First-principles data

## tetragonal EuAgSeF in P4/nmm, No. 129, (101) face, t_film = 11.1 Å
PBEsol results
magnetic moment per atom: 1.74 μB/atom

## orthorhombic VCo5 in Cmmm, No. 65, (100) face, t_film = 8.7 Å
SCAN+rVV10 results
remark: doubtful
magnetic moment per atom: 1.04 μB/atom